DFT results

When AuSn (Pnma) is calculated with r2SCAN, the density of states N(E) averaged over approximately E_F ± 0.2 eV is 0.439 states/eV per atom.
We ran PBEsol on the (100) surface of Nb2RhCo2 (P4/mbm) (13.5 Å film) and found that its density of states N(E) averaged over approximately E_F ± 0.2 eV is 0.959 states/eV per atom.
We ran r2SCAN+rVV10 on the (101) SnAu2Y2 surface (P42/mnm) (10.7 Å thick) and found that its density of states N(E) averaged over approximately E_F ± 0.2 eV is 0.574 states/eV per atom.
We ran PBEsol on the (110) PtTa surface (P4/mmm) (17.8 Å thick) and found that its density of states N(E) averaged over approximately E_F ± 0.2 eV is 0.691 states/eV per atom.
When a (100)-cut slab of Al8Cu (around 8 Å thick, {110} surface in the parent cubic setting) is calculated with PBEsol, the density of states N(E) averaged over approximately E_F ± 0.2 eV is 0.367 states/eV per atom.
We ran LDA on the (110) CoMoVTi surface (F-43m) (10.5 Å thick) and found that its density of states N(E) averaged over approximately E_F ± 0.2 eV is 0.907 states/eV per atom.
When the (110) surface of MgSc5Ni4 (P4/mmm) (4.5 Å film) is calculated with PBEsol, the density of states N(E) averaged over approximately E_F ± 0.2 eV is 0.887 states/eV per atom.
When the (10-10) HfSc2Mg surface (R-3m) (5.5 Å thick) is calculated with r2SCAN+SOC, the density of states N(E) averaged over approximately E_F ± 0.2 eV is 1.398 states/eV per atom.
We ran HISS on the (110) surface of ZrNi5Al4 (P4/mmm) (6.1 Å film) and found that its density of states N(E) averaged over approximately E_F ± 0.2 eV is 0.406 states/eV per atom.
When the (10-11) Cu2Sb3 surface (R-3c) (11.2 Å thick) is calculated with HSE06, the density of states N(E) averaged over approximately E_F ± 0.2 eV is 0.320 states/eV per atom.
We ran BEEF-vdW on the (010) IrBa2O3 surface (Immm) (8.0 Å thick) and found that its density of states N(E) averaged over approximately E_F ± 0.2 eV is 0.460 states/eV per atom.
We ran r2SCAN on the (110) L21 GaRu2Mn surface (6.3 Å thick) (remark: not the ground state) and found that its density of states N(E) averaged over approximately E_F ± 0.2 eV is 0.690 states/eV per atom, its spin polarization near the Fermi level is 54.59 % and its largest on-site spin moment is 3.858 μ_B.